- orthorhombic samarium oxide fluoride(001) (No. 62), 10.2 Å film: PBEsol workfunction 4.49 eV
- monoclinic VSn3S3Se5 (No. 6), 2D form, 1 layer: optPBE-vdW total magnetic moment per atom 0.06 μB/atom
- trigonal cobalt aluminum silicide (Co2AlSi2) (No. 164): PBEsol+SOC mean density of states in a window of roughly ±0.4 eV centred on EF 0.333 states/eV per atom
- ZrZn3 (P63/mmc): PET-OMat-S (machine-learned potential) ΔHf -0.30 eV atom⁻¹
- Mg2NiGa3 (Cmcm), (010) surface, 4.2 Å film: HSE12 computed VBM–CBM gap 0.00 eV
- orthorhombic BeCdSi2P4 (No. 40): MVS computed VBM–CBM gap 0.00 eV
- RuB2 (Pmmn), (110) surface, 9.7 Å film: HSE06 mean density of states in a window of roughly ±0.2 eV centred on EF 0.221 states/eV per atom
- Ti3AgCu4 (Pmm2), neutral Ti vacancy (next to 8 Cu and 4 Ti), 32-atom cell: r2SCAN mean radial shift ⟨Δr⟩ of the defect's first neighbours (negative if inward) -0.055 Å, maximum host-atom displacement 0.344 Å
- hexagonal Ca2Cu2PAs (No. 187): PBEsol incompressibility 76 GPa
- tetragonal zinc aluminum selenide(101) (No. 121), 4.9 Å film: LDA CBM depth below vacuum 5.20 eV
- tetragonal Ta-Pd compound TaPd8(100) (No. 139), 4.1 Å film: r2SCAN mean density of states in a window of roughly ±0.2 eV centred on EF 1.157 states/eV per atom
- BeZn2Se2Te (P3m1), (11-20) surface, 6.0 Å film: HSE12s valence band maximum below the vacuum level 6.27 eV